## H2O2* → 2 OH* on O-precovered Rh(111) (11.9 O/nm²), surface cell area 1.01 nm²
RPBE//rev-vdW-DF2 results
activation energy (Ea) relative to the adsorbed reactant state: 0.47 eV
activation energy of the reverse reaction from the separately adsorbed products: 1.38 eV

## splitting of surface-bound (CH3)2NNH2 into surface-bound CH3N(CH2)NH2 and one hydrogen adatom on ruthenium (0001) precovered with methylcyclopentadienyl at an areal density of 1.9 nm⁻², surface cell area 1.59 nm²
r2SCAN+rVV10//rev-vdW-DF2 results
remark: the same calculation in rev-vdW-DF2 missed its lab check on clean surfaces' barriers
activation energy (Ea) relative to the adsorbed reactant state: 0.58 eV

## loss of one H atom from adsorbed (CH3)2NNH2 to the Ir(111) surface, leaving CH3N(CH2)NH2* and H*, at a CO precoverage of 7.8 per nm², surface cell area 1.03 nm²
optB88-vdW//rev-vdW-DF2 results
remark: the same calculation in rev-vdW-DF2 missed its lab check on clean surfaces' barriers; the layer rearranges into a higher form than its reference, and a lower one may exist
activation energy (Ea) relative to the adsorbed reactant state: 1.24 eV
change in transition-state energy from the clean surface, with both energies relative to the gas: 1.12 eV